Simulation summary

Q: What does r2SCAN give for Mg on Al's site next to Si on Al's site in wurtzite AlN [P63mc] (charge 0, atom: N with 1 Si at 1.73 Å, 2 Al at 1.89 to 1.91 Å and 1 Mg at 2.07 Å, 1.7 Å from the defect)?
A: The ground-state Bader charge of N is -2.35 e and the Δq_Bader(N) relative to the pristine bulk is 0.05 e.

Q: What does r2SCAN+rVV10 give for monolayer MoTe2 with an adsorbed In_4 cluster (lowest flat-lying form)?
A: The shortest In-In distance in the cluster is 2.95 angstrom, the d_min(Te_surf) is 3.03 angstrom, the Bader net charge on the supported cluster (positive = electron-deficient) is 0.42 e, the ms of the cluster (Hirshfeld, net) is 0.0 μ_B and the cluster–substrate binding energy excluding the relaxation of the detached cluster (positive = bound) is 2.04 eV.

Task: estimate the r2SCAN result for an O atom (bonded to 1 Ga and 2 Zn; 3.74 Å from the defect) at an O vacancy holding one H (charge +1; as H on metal; the missing O was bonded to 2 In and 1 Ga; nearest metals In at 1.9 Å, In at 2.1 Å, Ga at 2.7 Å, Ga at 3.1 Å and Ga at 3.4 Å) in amorphous In-Ga-Zn oxide (In:Ga:Zn = 3:2:1) (remark: not checked against measurements; a learned potential made the glass; without the cell's charged background, about 0.2 eV higher per unit of positive charge; with the core hole its sign may differ).
Answer: initial-state contribution to the O 1s binding energy shift from the average over O atoms in the defect-free film -0.25 eV and initial-state O 1s core-level binding energy shift relative to the same atom in the defect-free structure -0.04 eV

Task: estimate the PBEsol result for the band of the wag of CH2 bonded to C and Ru (the higher in wavenumber of 2 such; one mode per cell) at the reacting site after the step O-H* + Ru(EtCp)(dmpd) → O-Ru(dmpd)* + EtCpH (dmpd = 2,4-dimethylpentadienyl) on α-cristobalite SiO2(101) slab bearing 4.9 single silanols (≡Si-OH) per square nanometer of surface (1.6 nm² cell) (remark: not checked against measurements; the product may have lower forms; rough, from few k-points).
Answer: infrared band strength per cell, summed over the two in-plane axes 63 km/mol

Task: estimate the r2SCAN result for a substitutional As impurity at the O site in α-Al2O3.
Answer: μ_As in the PAW sphere at defect charge state q = +4 0.40 μ_B

Q: What does LC-ωPBE-D3(BJ)/SMD//B3LYP-D4 give for aqueous F⁻ etching of the Si-N bond in the Si(NH2)2-NH segment of the cyclic silicon nitride model cluster Si(NH2)2NH(SiH2NH)3 (3 further explicit waters, etchant at 1 mol/L, associative path) (remark: this method missed its lab check; ωB97M-V's Si-N barriers are far below those from measured etch rates)?
A: The Gibbs free energy barrier at 25 °C (largest rise from the reactants or any preceding minimum) is 92.6 kJ/mol and the base-10 logarithm of the per-bond Eyring rate in s⁻¹ at 25 °C and an etchant concentration of 1 mol L⁻¹ is -3.4.

Q: What does HSE06 give for the C–Ga complex (C_{O}–Ga_{Zr}) in m-ZrO2 (in its lowest form at each charge) (remark: not checked against measurements)?
A: The minimum eigenvalue of the elastic dipole tensor P(q = -3), electron chemical potential at the VBM (positive for a defect that expands the host) is 0.4 eV, the elastic dipole tensor, middle principal component, q = -3, EF at VBM, positive if the defect expands the lattice is 5.8 eV and the elastic dipole tensor, max. principal value (q = -3, EF at VBM, > 0 for expansion) is 21.6 eV.

Q: What does r2SCAN ΔSCF on r2SCAN+rVV10 geometries give for a surface Hf atom (bonded to 6 O, and to N of the adsorbate; 3.2 Å below the adsorbate-free surface's top heavy atom) beside intact adsorbed HNEt2 on amorphous HfO2 surface with OH at an areal density of 6.7 nm⁻² (coverage 0.84 per nm²) (remark: its lab check passed, but had no case like this; one small patch, and a learned potential made the glass; less sure for a transition metal in a compound)?
A: The XPS chemical shift of Hf 4f7/2 from the substrate component is 0.21 eV, the initial-state contribution to the Hf 4f7/2 core-level shift relative to the substrate peak is 0.16 eV and the Hf 4f7/2 XPS shift due to final-state effects, measured from the substrate's own peak is 0.05 eV.

Q: What does DD-PBE0 on HSE06 geometries give for the Si–vacancy complex (Si_{As}–V_{As}) in GaAs (charge -1, spin 1/2, about C1 symmetry, nucleus: Ga with 3 As at 2.51 to 2.65 Å and 1 Ga at 2.90 Å, 3.57 Å from the atom with the most spin) (remark: this charge is never the stable one)?
A: The net unpaired spin inside the atomic Voronoi polyhedron is 0.046 electrons.

Task: estimate the HSE06 on r2SCAN geometries result for an O atom (bonded to 2 Ga and 1 Zn; 3.13 Å from the defect) (the higher in coupling of 2 such) at an O vacancy holding two H (charge +2; as one H on metal and a hydroxyl; the missing O was bonded to 2 Ga and 2 Zn; nearest metals Ga at 1.9 Å, Zn at 1.9 Å, Ga at 2.4 Å, Zn at 2.5 Å and Zn at 3.3 Å) in amorphous Ga-Zn oxide (Ga:Zn = 2:1) (remark: such values missed their lab check; a learned potential made the glass).
Answer: C_Q(¹⁷O) 5.17 MHz

Q: What does PBEsol give for the band of the bend of NH bonded to two Si (the highest in wavenumber of 3 such; one mode per cell) at the reacting site before the step N-HfCl3* + NH3 → N-HfCl2(NH2)* + HCl (earlier: HfCl4 binds at N-H and loses Cl as HCl) on (0001) surface of β-Si3N4 bearing 6.0 NH2 and 6.0 NH per square nanometer (1.5 nm² cell) (remark: such values missed their lab check in r2SCAN+rVV10)?
A: The ω_harm is 1187 cm^-1.

Task: estimate the r2SCAN+rVV10 result for the reaction O-H* + SiH2Cl2 → O-SiH2Cl* + HCl (first ligand exchange) on OH-functionalized amorphous InGaZnO4 (6.9 groups/nm²) (1.16 nm² cell) (remark: one patch of a glass that a learned potential made).
Answer: Δμz per cell (z outward, surface after the step minus surface before, any gaseous product removed) -0.09 e Å

Task: estimate the PBEsol on r2SCAN geometries result for an added Si atom in a-Ru50Ti50 (relaxed from the largest voids, mean over sites) (remark: the same calculation in r2SCAN missed its lab check; a learned potential made the glass; the glass settled further at some sites; some hops end in hardly any well; single hops understate the barrier to diffusion).
Answer: lowest single-hop migration barrier 0.96 eV

Q: What does r2SCAN give for Te on Sb's site at the Ga core of the 30° Shockley partial in cubic GaSb [No. 216] (Burgers vector 1/6⟨112⟩, line along ⟨110⟩, glide plane (111), core structure: glide set, with its core atoms paired along the line, one defect per 17.3 Å of line)?
A: The distance between Te and its closest neighboring atom at the core, charge +1 is 2.70 angstrom, the q_Löwdin(Te) at the dislocation core, defect charge q = +1 is 0.25 e, the distance r from the core center, most stable site, charge state +1 is 2.5 angstrom and the percentage excess in Voronoi volume, in the pristine core, at its preferred site in charge state +1 is 1.1 %.

Task: estimate the DD-PBE0 on HSE06 geometries result for the F–vacancy complex (F_{O}–V_{O}) in cubic Y2O3 [No. 206] (charge 0, spin 1/2, about C1 symmetry, nucleus: O with 4 Y at 2.22 to 2.32 Å, 4.41 Å from the atom with the most spin).
Answer: isotropic part of the ¹⁷O hyperfine tensor -10.5 MHz, ¹⁷O dipolar hyperfine coupling T (A∥ = a_iso + 2T) -1.87 MHz, ¹⁷O CQ -0.81 MHz and net unpaired spin inside the atomic Voronoi polyhedron 0.034 electrons

Q: What does LDA on r2SCAN+rVV10 geometries give for a free-standing (111) film of 6 cation layers cut from polar orthorhombic (Pca21) Hf0.5Zr0.5O2 (polar axis c, Hf and Zr in alternate planes, 1×2 cell, with 2 × (OH⁻ added on the positive face and H⁺ added on the negative face), doped with 1 Si for Hf per 91 Å² cell, dopants in the outermost cation layer at the polarization's negative face) (remark: not checked against measurements; sensitive to the arrangement of H)?
A: The dopant-induced shift in the vacuum-level step ΔE_vac (P+ surface minus P− surface) is -0.29 eV.

Task: estimate the optB88-vdW//rev-vdW-DF2 result for the elementary step CHCCHCHCHC* + * → CCHCHCHC* + CH* on Pt(111) (remark: the same calculation in rev-vdW-DF2 missed its lab check).
Answer: ETS − EIS, with the adsorbed reactant as initial state 1.19 eV

Q: What does HSE06 on r2SCAN geometries give for one Ag interstitial in carbon-doped oxide (SiCOH) with a methyl-to-Si ratio of 1/3 (charge +1, Fermi level at mid-gap, mean over cells' lowest sites) (remark: not checked against measurements; the glass is a bond-switching model)?
A: The formation energy with μ_Ag set to the energy of an isolated Ag atom is -0.67 eV.

Task: estimate the r2SCAN result for the hydrogen–oxygen-vacancy complex in the vicinity of the Si(001)–Si4O5N2 interface (4.7 Å into the amorphous Si4O5N2 from interface 1) (remark: one site in one model; shallow levels aren't counted).
Answer: stable charge state at the Si VBM 1 e and stable charge state at the Si CBM 0.00 e

Task: estimate the r2SCAN result for an O atom (bonded to 1 In, 1 Ga and 1 Zn; 3.02 Å from the defect) at interstitial H (charge +1; as a hydroxyl; nearest metals Zn at 2.4 Å, In at 2.5 Å, Zn at 2.7 Å, In at 2.7 Å and Ga at 3.0 Å) in amorphous In-Ga-Zn-O (In:Ga:Zn = 2:1:3) (remark: such values missed their lab check; a learned potential made the glass; includes a lasting rearrangement of the glass).
Answer: C_Q(¹⁷O) 5.06 MHz and asymmetry ηQ of the quadrupole coupling tensor 0.32

Q: What does optB88-vdW on rev-vdW-DF2 geometries give for an ordered monolayer of the thiol C10H5F17S (R-SH → RS* + ½ H2, R = 1H,1H,2H,2H-perfluorodecyl) on bare WC(0001), ending in W (2.28 molecules per nm², 1 per cell) (remark: this kind of calculation missed its lab check; such changes were mostly too negative; noisy by about 0.05 eV)?
A: The change in work function after coating (Δφ) is -0.83 eV.

Q: What does PBEsol give for Ni at the Ru(0001)/Ti(0001) coincidence interface (one solute atom per 1.01 nm², matched at 16:13 surface cells, rotated by 13.9°, Ti strained by 2.2% and 2.2%) (remark: the same calculation in r2SCAN missed its lab check; an idealized interface, with no sites tried inside the Ti; the conductor would break within itself first)?
A: The change in Griffith work of interfacial separation per solute atom (Rice-Wang, negative if embrittling), solute on the titanium fracture surface is 0.03 eV.

Task: estimate the r2SCAN result for Pt segregant at the Ta-terminated Cu(111)/WC-type TaN(0001) coincidence interface (one solute atom per 0.66 nm², matched at 4:3 surface cells, rotated by 30°, TaN strained by -0.6% and -0.6%) (remark: not checked against measurements; an idealized interface, with no sites tried inside the TaN; the host has moments that may be an artifact; the conductor would break within itself first).
Answer: free-surface segregation energy of a solute from a substitutional site in bulk Cu to the TaN fracture surface (negative if bound) -0.97 eV

Task: estimate the r2SCAN result for an In atom (bonded to 5 O; 2.97 Å from the defect) at interstitial H (charge -1; as a hydroxyl; nearest metals Ga at 2.4 Å, Ga at 2.7 Å, In at 2.8 Å, In at 3.0 Å and Ga at 3.1 Å) in amorphous In-Ga-Zn oxide (In:Ga:Zn = 1:4:1) (remark: such values missed their lab check, which had only other elements; a learned potential made the glass; metals trap two of the electrons, and in HSE06 such forms are almost never as stable as charge +1; the sign means little, as η is near 1).
Answer: ¹¹⁵In NMR quadrupolar coupling parameter C_Q 138 MHz and asymmetry ηQ of the quadrupole coupling tensor 0.95